{"formula": "NaNdS2", "sg": "R-3m", "xc": "r2SCAN", "remark": "4f moments left out", "magnetization M [μB/atom]": 0.0}
{"formula": "InSrAsO", "sg": "P3m1, No. 156", "xc": "r2SCAN", "average volume per atom [Å^3/atom]": 23}
{"formula": "InBr3", "sg": "R-3c", "xc": "perturbation theory for the dielectric response (r2SCAN)", "high-frequency relative permittivity used in polaron modelling": 4.82}
{"formula": "Na₂SiTe₄", "sg": "P1̄, No. 2", "xc": "r2SCAN+rVV10", "ΔH_f [eV per atom]": -0.5}
{"formula": "AgLuTe₂", "sg": "P3m1, No. 156", "xc": "r2SCAN+rVV10", "ε_s": 15}
{"formula": "LiCdBSe3", "sg": "P21", "xc": "r2SCAN+rVV10", "ΔH_f [eV per atom]": -0.6}
{"formula": "orthorhombic SiP2", "sg": "Pnma", "xc": "r2SCAN", "crystal density [g/cm³]": 2.32, "energy of cohesion [eV per atom]": 3.97}
{"formula": "Tl2WO3(TeO3)", "sg": "R3m", "xc": "r2SCAN+rVV10", "average volume per atom [Å^3/atom]": 16}
{"formula": "MgH", "sg": "Fm-3m", "xc": "PBE", "average volume per atom [Å^3/atom]": 12}
{"formula": "RaThO3", "sg": "P4/mbm", "xc": "r2SCAN, from the elastic constants", "longitudinal elastic wave velocity of the polycrystalline aggregate [km/s]": 4.59, "S-wave velocity V_S of the polycrystalline aggregate [km/s]": 2.51, "Debye characteristic temperature from elastic data [K]": 311}
{"formula": "SrCdF4", "sg": "P4/mmm", "xc": "r2SCAN", "theoretical minimum direct energy gap [eV]": 4.98}
{"formula": "PdHfGe", "sg": "P6̄2m, No. 189", "xc": "phonons alone in PBEsol, at 300 K", "electron mean free path at 300 K [nm]": 6.0}